When aluminium diboride(10-11) [P6/mmm] (d_slab = 14.2 Å) is calculated with DFT (PBEsol), the computed band gap is 0.00 eV.

When AuBiO2 [P21/m] is calculated with HSE06 hybrid DFT, the computed band gap is 2.02 eV.

When TiWCu [P4/nmm] is calculated with DFT (PBEsol), the computed band gap is 0.00 eV.

When Cd3ZnS2Se2(0 1 0) [Amm2] (d_slab = 15.8 Å) is calculated with DFT-LDA, the computed band gap is 0.86 eV.

We ran OFR2 on a (001) film of VCuAl (approx. thickness 8 Å, Au instead of the outermost Cu) and found that its computed band gap is 0.00 eV.

We ran HSE06 hybrid DFT on Mn4CoNi3 [Fmm2] (remark: not the ground state; doubtful) and found that its computed band gap is 0.00 eV.

When Ag2GeS2Te(1 0 0) [Imm2] (d_slab = 8.3 Å) is calculated with DFT (PBEsol), the computed band gap is 0.77 eV.

When CsKAgSb(1 1 0) [Ama2] (d_slab = 10.2 Å) is calculated with HISS, the computed band gap is 1.11 eV.

We ran HSE06 hybrid DFT on SnPtGe(1 1 0) [F-43m] (d_slab = 11.0 Å) and found that its computed band gap is 0.00 eV.

In experiments on bulk Mn3B4 (Immm), the band gap is 0 eV (metallic, no gap). When Mn3B4(1 0 0) [Immm] (d_slab = 4.4 Å) is calculated with PBEsol+DMFT, the computed band gap is 0.00 eV.

We ran vdW-DF2 on the (001) surface of Ti5Ni6Al [Immm] (6.0 Å film) and found that its computed band gap is 0.00 eV.

We ran HSE06 hybrid DFT on Al2In4N5As [Cm] and found that its computed band gap is 0.95 eV.

When Ca2AuO2Br(11-20) [R-3m] (d_slab = 7.5 Å) is calculated with WC, the computed band gap is 2.67 eV.

We ran DFT-LDA on Ga4GeSb2Te [I-42m] and found that its computed band gap is 0.00 eV.

When a (0001) film of dihafnium selenide (approx. thickness 12 Å, Sn instead of the outermost Hf) is calculated with HSEsol, the computed band gap is 0.00 eV.

When HgPbO3 [R-3] is calculated with r2SCAN meta-GGA, the computed band gap is 0.00 eV.